DFT results

hydroxylated (-111) face of monoclinic-phase HfO2 bearing 2.3 terminal and 2.3 bridging OH groups per square nanometer, surface Hf atom (bonded to 6 O, and to O of the adsorbate; 1.9 Å below the adsorbate-free surface's top heavy atom) beside reacted SOCl2 (split into ClOS (on Hf and O) and Cl (on Hf)), adsorbed at an areal density of 0.76/nm²; r2SCAN ΔSCF on r2SCAN+rVV10 geometries (remark: its lab check passed, but had no case like this; other products may be lower; less sure for a transition metal in a compound); Hf 4f7/2 chemical shift referenced to the substrate's own Hf 4f7/2 line: 0.15 eV; Hf 4f7/2 CLS in the initial-state approximation, relative to the substrate peak: 0.09 eV; ΔBE_final(Hf 4f7/2) vs. substrate peak: 0.06 eV
(101) surface of α-cristobalite SiO2 with a single-silanol density of 4.9 nm⁻², Hf atom (in C6H16HfN2; bonded to 2 N, and to 2 O of the surface) of the adsorbed product of the step O-H* + O-Hf(NEtMe)3* → (O)2Hf(NEtMe)2* + HNEtMe (earlier: Hf(NEtMe)4 binds at O-H and loses NEtMe as HNEtMe), adsorbed at an areal density of 0.61/nm²; r2SCAN ΔSCF on r2SCAN+rVV10 geometries (remark: not checked against measurements; the product may have lower forms; less sure for a transition metal in a compound); Hf 4f7/2 binding energy shift relative to Hf bonded to 4 N in gas-phase Hf(NEtMe)4: 1.63 eV; initial-state part of the Hf 4f7/2 shift (relative to Hf bonded to 4 N in gaseous Hf(NEtMe)4): 1.84 eV; final-state (screening) part of the Hf 4f7/2 shift (relative to Hf bonded to 4 N in gaseous Hf(NEtMe)4): -0.21 eV